## LiZrPdAl (space group F$\bar{4}$3m), point defect Na$_{Li}$, 1 in 8
DD-RSH-CAM results
calculated widest gap near the Fermi level: 0.818 eV
calculated gap between filled and empty levels: 0.818 eV

## BeCd3S4 (space group P-43m), As substituting for S, 1 in 16
PET-OMat-S (machine-learned potential) results
substitution energy: 2.09 eV

## Hf$_4$TiS$_4$Se$_6$ (space group P3m1), point defect V$_{Hf}^{0}$ (site 4 of 4), 45-atom cell
r2SCAN+D3(BJ) results
mean outward shift of the defect site's first shell of neighbours: 0.421 Å
largest shift of a host atom: 0.860 Å

## Al4Se3SCl4 (space group P3m1)
rev-vdW-DF2 results
volume: 25.3 Å³ per atom

## Ti$_3$Au$_2$In (space group P4/mmm), point defect Ti$_{In}^{0}$, 24-atom cell, from the pure elements
MACE-MPA-0 (machine-learned potential) results
formation energy: 0.11 eV

## ScZr$_8$, (10-10) film, about 7 Å thick ({11-20} on the underlying hexagonal axes), with Ta for the outermost Zr
PBEsol results
density of states within about 0.2 eV of the Fermi level: 1.889 states/eV per atom

## Nb$_3$CrAl$_2$C$_2$ (space group P3m1), point defect Zn$_{Al}$ (15-fold site), 1 in 8
PBEsol results
density of states within about 0.4 eV of the Fermi level: 0.469 states/eV per atom

## V$_2$Sn (space group I4/mmm), (100) face, 8.1 Å film
r2SCAN results
density of states within about 0.2 eV of the Fermi level: 0.823 states/eV per atom

## NaLiTe (space group Pnma)
rSCAN results
remark: doubtful: it includes the strain energy of another functional's geometry
formation energy: -1.17 eV per atom

## MgV$_2$O$_4$ (space group I4$_1$/amd)
r2SCAN results
remark: not the ground state
lattice constant a: 5.932 Å
lattice constant c: 8.394 Å

## FeRh$_5$Ga$_4$ (space group P4/mmm), (110) face, 8.4 Å film
r2SCAN results
net magnetic moment: 0.44 μB per atom

## 2H-GaAs, point defect B$_{Ga}$, 1 in 18
SG4 results
calculated widest gap near the Fermi level: 0.499 eV
calculated gap between filled and empty levels: 0.499 eV
experiment: undoped GaAs (F-43m): band gap 1.42 eV (300 K, bulk)

## Cu$_2$CdGeSe$_2$Te$_2$ (space group C2), point defect Pb$_{Ge}$, 1 in 4
HSE06 results
remark: doubtful
calculated widest gap near the Fermi level: 0.447 eV

## ordered AlAs$_{0.375}$Sb$_{0.625}$ (space group Pm), point defect As$_{Sb}^{0}$ (site 1 of 4), 64-atom cell
TASK results
calculated widest gap near the Fermi level: 1.796 eV
calculated gap between filled and empty levels: 1.796 eV

## CaNiCN, (100) film, about 9 Å thick (on the ordered crystal's own axes)
LDA results
work function: 3.24 eV

## Cu$_{11}$Al (space group P$\bar{6}$2m), (10$\bar{1}$0) face, 11.4 Å film
HSEsol results
work function: 4.38 eV